Computed values

crystal & symmetry & functional & resistivity at 300 K of a square wire 8 nm wide in r2SCAN [μΩ cm] \\
\hline
Rh4Zn3Sb & I4/mmm & r2SCAN meta-GGA & 32.3 \\
tetragonal intermetallic LaPdGa6 & P4/mmm, No. 123 & r2SCAN meta-GGA & 36.8 \\
Y3Zr5O3N4 & R3m & r2SCAN meta-GGA & 61.6 \\
orthorhombic tungsten nickel boride WNiB2 & Pnma, No. 62 & r2SCAN meta-GGA & 45.1 \\
monoclinic titanium niobium carbide Ti4NbC4 & C2/m, No. 12 & r2SCAN meta-GGA & 35.7 \\
tetragonal ordered Mg0.5Zn0.5Ga & P4/mmm, No. 123 & r2SCAN meta-GGA & 15.7 \\
tetragonal calcium iridium silicide CaIrSi3 & I4mm, No. 107 & r2SCAN meta-GGA & 41.1 \\
orthorhombic titanium gallium germanide Ti2GaGe3 & Amm2, No. 38 & r2SCAN meta-GGA & 28.7 \\
kotulskite (PdTe) & P63/mmc & r2SCAN meta-GGA & 32.4 \\
orthorhombic yttrium iridium silicide YIrSi & Pnma, No. 62 & r2SCAN meta-GGA & 56.5 \\
monoclinic strontium indium germanide Sr2InGe & P2_1/m, No. 11 & r2SCAN meta-GGA & 100.8 \\
rhombohedral tin phosphide Sn4P3 & R-3m, No. 166 & r2SCAN meta-GGA & 33.8 \\
tetragonal niobium sulfide Nb2S & P4/nmm, No. 129 & r2SCAN meta-GGA & 70.2 \\
tetragonal lithium copper selenide LiCu2Se2 & P-4m2, No. 115 & r2SCAN meta-GGA & 39.0 \\
TbZrPt6 & Fm-3m & r2SCAN meta-GGA & 24.9 \\
La5AsS4 & I4/mmm & r2SCAN meta-GGA & 35.5 \\
orthorhombic holmium platinum germanide HoPtGe & Pnma, No. 62 & r2SCAN meta-GGA & 37.3 \\
Ho2Pt8B & Pm & r2SCAN meta-GGA & 55.6 \\
tetragonal potassium iridium silicide KIrSi & P4/nmm, No. 129 & r2SCAN meta-GGA & 55.6 \\
hexagonal intermetallic ScPtIn & P-62m, No. 189 & r2SCAN meta-GGA & 36.9 \\
Sc4TaN5 & Immm & r2SCAN meta-GGA & 37.3 \\
NiIrSi & Pnma & r2SCAN meta-GGA & 56.2 \\
orthorhombic magnesium hafnium boride MgHfB4 & Immm, No. 71 & r2SCAN meta-GGA & 25.3 \\
orthorhombic molybdenum phosphide MoP2 & Cmc2_1, No. 36 & r2SCAN meta-GGA & 67.0 \\